| formula | case | method | remark | result |
|---|---|---|---|---|
| Cl-terminated α-cristobalite SiO2(101) (4.9 Cl/nm²) | reaction RuO4 → RuO4 (which only trades O with the surface, and is left with no bond to it), 10 Pa gas pressure, 1.63 nm² cell | transition-state theory on r2SCAN+rVV10 | this method missed its lab check on sticking probabilities; a product has no bond to the surface, and might desorb; other bonds change too; with estimated vibrations | log10 of the net rate per site in s⁻¹, ignoring competing reactions (150 °C) -28.4; log10 of the net rate per site in s⁻¹, ignoring competing reactions (250 °C) -23.0; log10 of the net rate per site in s⁻¹, ignoring competing reactions (350 °C) -19.2; log10 of the net rate per site in s⁻¹, ignoring competing reactions (450 °C) -16.5 |
| bare copper(111) | reaction [C4H9S]* + AlEt3 → Et* + [C4H9S]AlEt2 (AlEt3 = triethylaluminium) at a full inhibitor layer of butanethiol (bound by BuSH → C4H9S* + ½ H2; 6.1 per nm²), 10 Pa gas pressure, 1.48 nm² cell | transition-state theory on r2SCAN+rVV10 | not checked against measurements; a higher saddle may lie on the way; a surface atom is drawn up, over an unknown barrier; an inhibitor lifts off the surface, over an unknown barrier; an unconfirmed saddle; with estimated vibrations | log10 of the net rate per site in s⁻¹, ignoring competing reactions (150 °C) -21.3; log10 of the net rate per site in s⁻¹, ignoring competing reactions (250 °C) -16.9; log10 of the net rate per site in s⁻¹, ignoring competing reactions (350 °C) -14.3 |
| Ru(0001), with a quarter layer of O in hcp hollows (2×2) | reaction MoO2Cl2 → MoO2Cl* + Cl* at a full inhibitor layer of (dimethylamino)trimethylsilane (bound by SiMe3(NMe2) → SiC3H9* + C2H6N*; 1.1 per nm²), less one molecule per cell,, 1.76 nm² cell, gas at 10 Pa | transition-state theory on rev-vdW-DF2//r2SCAN+rVV10 | not checked against measurements; an upper limit; with estimated vibrations | log10 of the net rate per site in s⁻¹, ignoring competing reactions (250 °C) 4.2; log10 of the net rate per site in s⁻¹, ignoring competing reactions (400 °C) 4.2; log10 of the net rate per site in s⁻¹, ignoring competing reactions (550 °C) 3.8 |
| bare tungsten(110) | reaction HfCp(NMe2)3 → C11H22HfN3* + H* (by C-H scission; HfCp(NMe2)3 = (cyclopentadienyl)tris(dimethylamido)hafnium) at a full inhibitor layer of butyltrihydroxysilane (bound by Si(nBu)(OH)3 → SiC4H11O3* + ½ H2; 5.4 per nm²), less one molecule per cell,, 10 Pa gas pressure, 1.48 nm² cell | transition-state theory on r2SCAN+rVV10 | not checked against measurements; from a constrained structure, not a true saddle; the final products' energy is unknown; the reference layer relaxed to a lower form; with estimated vibrations | log10 of the net rate per site in s⁻¹, ignoring competing reactions (150 °C) -66.9; log10 of the net rate per site in s⁻¹, ignoring competing reactions (250 °C) -55.5; log10 of the net rate per site in s⁻¹, ignoring competing reactions (350 °C) -47.7 |
| amorphous HfO2 with 6.7 OH per 100 Å² of surface | reaction O-H* + HfCl4 → O-HfCl3* + HCl at a full inhibitor layer of 1,2,4-triazole (bound by triazole + OH* → C2H2N3* + H2O; 4.2 per nm²), less one molecule per cell,, 10 Pa gas pressure, 1.19 nm² cell | transition-state theory on optB88-vdW//r2SCAN+rVV10 | not checked against measurements; an unconfirmed saddle; one patch of a glass that a learned potential made; other bonds change too; with estimated vibrations | log10 of the net rate per site in s⁻¹, ignoring competing reactions (150 °C) -0.5; log10 of the net rate per site in s⁻¹, ignoring competing reactions (250 °C) 1.8; log10 of the net rate per site in s⁻¹, ignoring competing reactions (350 °C) 1.7 |
| TiN(100) (clean surface) | reaction Ru(cymene)(chd) → Ru(cymene)* + chd* (Ru(cymene)(chd) = (1,3-cyclohexadiene)(p-cymene)ruthenium) at a full inhibitor layer of butanethiol (bound by BuSH → C4H9S* + ½ H2; 5.6 per nm²), 10 Pa gas pressure, 1.78 nm² cell | transition-state theory on optB88-vdW//r2SCAN+rVV10 | not checked against measurements; a structure isn't fully relaxed; a surface atom is drawn up, over an unknown barrier; from a constrained structure, not a true saddle; its electronic state is in doubt; the final products' energy is unknown; the inhibitors move aside, over an unknown barrier; the reference layer relaxed to a lower form; the top may be a constrained point on the way into the layer; with estimated vibrations | log10 of the net rate per site in s⁻¹, ignoring competing reactions (150 °C) -100.7; log10 of the net rate per site in s⁻¹, ignoring competing reactions (250 °C) -81.9; log10 of the net rate per site in s⁻¹, ignoring competing reactions (350 °C) -69.2 |
| bare molybdenum(110) | reaction C4H10N* → C4H9* + HN* at a full inhibitor layer of butylamine (bound by BuNH2 → C4H10N* + ½ H2; 5.9 per nm²), 1.54 nm² surface unit cell | transition-state theory on optB88-vdW//r2SCAN+rVV10 | r2SCAN+rVV10 missed its lab check on layers' densities and losses; the loss may only thin the layer; the products may lie far above their lowest places; the top and products are at different molecules of the layer; with estimated vibrations | log10 of the net rate per site in s⁻¹, ignoring competing reactions (350 °C) 3.3; log10 of the net rate per site in s⁻¹, ignoring competing reactions (450 °C) 3.2 |
| amorphous Al2O3 with 7.2 OH per 100 Å² of surface | reaction O-H* + MoCl5 → O-MoCl4* + HCl at a full inhibitor layer of 1,2-ethanedithiol (bound by ethanedithiol + OH* → C2H5S2* + H2O; 2.7 per nm²), 10 Pa gas pressure, 1.11 nm² cell | transition-state theory on HSE06-D3(BJ)//r2SCAN+rVV10 | not checked against measurements; an unconfirmed saddle; one patch of a glass that a learned potential made; the separated products may be too high; the slab has a lower form; with estimated vibrations | log10 of the net rate per site in s⁻¹, ignoring competing reactions (250 °C) -6.4; log10 of the net rate per site in s⁻¹, ignoring competing reactions (400 °C) -5.5; log10 of the net rate per site in s⁻¹, ignoring competing reactions (550 °C) -4.9 |
| β-Si3N4(0001) with 6.0 OH and 6.0 NH per nm², carrying the product of O-H* + Mo(PhEt)2 → O-Mo(PhEt)(PhEt·H)* | reaction Mo(PhEt)(PhEt·H)* + H2 → Mo(PhEt·H)(H2)* + PhEt (with the co-reactant's H-H bond parted), 1.50 nm² cell, gas at 10 Pa | transition-state theory on r2SCAN+rVV10 | not checked against measurements; a lower path may exist; from a constrained structure, not a true saddle; the adsorbed product is no minimum; the products lie above the transition state; the reference surface relaxed to a lower form; the slab has a lower form; the surface rearranged as it relaxed; with estimated vibrations | log10 of the net rate per site in s⁻¹, ignoring competing reactions (150 °C) -9.8; log10 of the net rate per site in s⁻¹, ignoring competing reactions (250 °C) -7.4; log10 of the net rate per site in s⁻¹, ignoring competing reactions (350 °C) -5.7; log10 of the net rate per site in s⁻¹, ignoring competing reactions (450 °C) -4.5 |